According to PET-OMat-S (machine-learned potential), orthorhombic BiAlMn<sub>2</sub> (Pmn2<sub>1</sub>, No. 31) has a lowest q = 0 optical phonon frequency ν<sub>opt</sub> (minus sign if imaginary) of 31.82 1/cm.

According to PBE, rutile WO2 (P42/mnm) has a density of states within about 0.2 eV of the Fermi energy of 0.297 states/eV per atom.

According to PBEsol, ZrMoC2 (P4/mmm) (-0.75% biaxial strain in the (001) plane) has a computed bandgap energy of 0.00 eV.

According to LDA, cubic Mn<sub>2</sub>LiS<sub>4</sub> (Fd-3m, No. 227) has a magnetic moment per atom of 0.71 μB/atom.

At the SevenNet-l3i5 (machine-learned potential) level, orthorhombic Sn<sub>2</sub>Pb<sub>2</sub>N<sub>3</sub>F<sub>3</sub> (Pmmm, No. 47) shows a lowest q = 0 optical phonon frequency ν<sub>opt</sub> (minus sign if imaginary) of -246.1 1/cm.

At the EAM (force field) level, Ni2PtPd (C2/m) (-1% biaxial strain in the (001) plane) shows a strain energy E<sub>s</sub> of 1.708 meV per atom and an average in-plane normal stress (+ tensile, − compressive) of -2.172 GPa.

At the revTPSS level, orthorhombic Pb<sub>2</sub>SSe (Amm2, No. 38) shows a harmonic mean of the directional hole effective masses of 0.224 m_e.

At the WC level, monoclinic In<sub>2</sub>CaC<sub>2</sub> (P2/m, No. 10) shows a density of states within about 0.2 eV of the Fermi energy of 0.284 states/eV per atom.